Within r2SCAN, AgYPd2 intermetallic (space group P4/mmm) is found to have a D(E) averaged from about 0.2 eV below to about 0.2 eV above EF of 0.328 states/eV per atom, an average Fermi velocity of 5.546 10⁵ m/s, a direction-averaged Drude plasma frequency of 4.496 eV, an unscreened plasma energy in the basal plane of 4.648 eV, an unscreened plasma frequency along c of 4.177 eV and a mean ρ0 × λ over crystal directions of 17.18 10⁻¹⁶ Ω m². Ni2CuAl intermetallic (space group I4/mmm) was studied in WC, where its D(E) averaged from about 0.2 eV below to about 0.2 eV above EF equals 0.328 states/eV per atom, its average Fermi velocity equals 6.707 10⁵ m/s and its structural energy difference relative to the P4/mmm form equals 12.27 meV per atom. SrCu2 (space group Fd-3m) (on the lattice of SrPt2) was studied in PBEsol, where its D(E) averaged from about 0.2 eV below to about 0.2 eV above EF equals 0.665 states/eV per atom. Within PBEsol, CSi7 (space group P-4m2) ((001) biaxial strain, ε = -0.5%) is found to have a D(E) averaged from about 0.2 eV below to about 0.2 eV above EF of 0.061 states/eV per atom, a strain energy per atom of 0.541 meV per atom and a direction-averaged in-plane stress σip (positive for tension) of -0.967 GPa. Within PBEsol, iron germanide (Fe5Ge) (space group P-3m1) is found to have a D(E) averaged from about 0.2 eV below to about 0.2 eV above EF of 0.815 states/eV per atom, a spin polarization ratio near the Fermi energy of -22.59 %, a G_VRH of 77.92 GPa, a Hill-averaged Young's modulus of 207.8 GPa, an elastic stiffness c11 of 367.4 GPa and an elastic stiffness c12 of 145.2 GPa. CaPd3Au2 (space group P6/mmm) was studied in r2SCAN, where its D(E) averaged from about 0.2 eV below to about 0.2 eV above EF equals 0.442 states/eV per atom, its direction-averaged Drude plasma frequency equals 4.564 eV, its unscreened plasma energy in the basal plane equals 3.922 eV, its unscreened plasma frequency along c equals 5.631 eV, its mean ρ0 × λ over crystal directions equals 15.16 10⁻¹⁶ Ω m² and its ρ0λ within the basal plane equals 17.44 10⁻¹⁶ Ω m². Within PBEsol+SOC, lanthanum cobalt nickel arsenide (LaCoNiAs2) (space group I-4m2) is found to have a D(E) averaged from about 0.2 eV below to about 0.2 eV above EF of 0.889 states/eV per atom, a largest local magnetic moment (spin contribution) of 0.474 μB and a largest magnitude of the atomic orbital moment μL of 0.060 μB. HfSnO (space group P3m1) was studied in r2SCAN, where its D(E) averaged from about 0.2 eV below to about 0.2 eV above EF equals 0.261 states/eV per atom and its average Fermi velocity equals 7.904 10⁵ m/s. Within rVV10, copper aluminum selenide (CuAlSe2) (space group R3m) is found to have a D(E) averaged from about 0.2 eV below to about 0.2 eV above EF of 0.128 states/eV per atom and a structural energy difference relative to the I-42d form of 85.03 meV per atom. lutetium manganese antimonide (LuMn2Sb2) (space group P-3m1) was studied in r2SCAN, where its D(E) averaged from about 0.2 eV below to about 0.2 eV above EF equals 0.557 states/eV per atom, its G_VRH equals 28.67 GPa, its Hill-averaged Young's modulus equals 74.87 GPa, its largest local magnetic moment (spin contribution) equals 4.051 μB, its Poisson's ratio (Voigt–Reuss–Hill average) equals 0.306 and its vL (polycrystal) equals 3.746 km/s. Within BLYP, CaCrMnP2 (space group I-4m2) is found to have a D(E) averaged from about 0.2 eV below to about 0.2 eV above EF of 0.573 states/eV per atom, a spin polarization ratio near the Fermi energy of -2.45 % and a largest local magnetic moment (spin contribution) of 1.637 μB. Sb3AlN3P (space group P3m1) was studied in MN15-L, where its D(E) averaged from about 0.2 eV below to about 0.2 eV above EF equals 0.120 states/eV per atom. Within PBEsol+SOC, NiAg2Sn2 (space group P-6m2) is found to have a D(E) averaged from about 0.2 eV below to about 0.2 eV above EF of 0.389 states/eV per atom. TiNbMoSi5 (space group P4/mmm) (on the lattice of TiNbMoAl5) was studied in LDA, where its D(E) averaged from about 0.2 eV below to about 0.2 eV above EF equals 1.018 states/eV per atom. SrMgAl2 (space group R3m) was studied in HSEsol, where its D(E) averaged from about 0.2 eV below to about 0.2 eV above EF equals 0.526 states/eV per atom and its average Fermi velocity equals 5.542 10⁵ m/s. lanthanum palladium copper germanide (La2PdCuGe2) (space group P-6m2) (P = 3 GPa) was studied in r2SCAN+SOC, where its D(E) averaged from about 0.2 eV below to about 0.2 eV above EF equals 0.532 states/eV per atom. NbSTe (space group P3m1) (constrained to the VSTe lattice) was studied in r2SCAN, where its D(E) averaged from about 0.2 eV below to about 0.2 eV above EF equals 0.761 states/eV per atom. lanthanum palladium phosphide (LaPdP) (space group P-6m2) was studied in HSE06, where its D(E) averaged from about 0.2 eV below to about 0.2 eV above EF equals 0.221 states/eV per atom and its average Fermi velocity equals 3.466 10⁵ m/s. Within r2SCAN, MgSc2Ti intermetallic (space group P4/mmm) is found to have a D(E) averaged from about 0.2 eV below to about 0.2 eV above EF of 0.861 states/eV per atom and an average Fermi velocity of 2.266 10⁵ m/s. Within vdW-DF-cx, La2LiCuZn4 (space group Amm2) is found to have a D(E) averaged from about 0.2 eV below to about 0.2 eV above EF of 0.556 states/eV per atom. Within HSE06, tantalum tungsten germanide (TaW2Ge6) (space group C222) is found to have a D(E) averaged from about 0.2 eV below to about 0.2 eV above EF of 0.272 states/eV per atom. Ti2MoAl2 intermetallic (space group Amm2) was studied in PBEsol, where its D(E) averaged from about 0.2 eV below to about 0.2 eV above EF equals 0.758 states/eV per atom, its direction-averaged Drude plasma frequency equals 3.485 eV and its mean ρ0 × λ over crystal directions equals 13.20 10⁻¹⁶ Ω m². Within HSE06, Ti2Ag intermetallic (space group I4/mmm) (-1.5% strain applied along the [001] axis) is found to have a D(E) averaged from about 0.2 eV below to about 0.2 eV above EF of 0.357 states/eV per atom, an average Fermi velocity of 5.437 10⁵ m/s, a strain energy per atom of 0.563 meV per atom and a stress along the uniaxial loading direction (positive for tension) of -0.642 GPa. Ru4Al3Si (space group Pmmm) was studied in PBEsol, where its D(E) averaged from about 0.2 eV below to about 0.2 eV above EF equals 0.663 states/eV per atom, its G_VRH equals 123.1 GPa, its Hill-averaged Young's modulus equals 314.1 GPa, its Poisson's ratio (Voigt–Reuss–Hill average) equals 0.275, its vL (polycrystal) equals 6.936 km/s and its transverse acoustic velocity vT in polycrystalline form equals 3.862 km/s.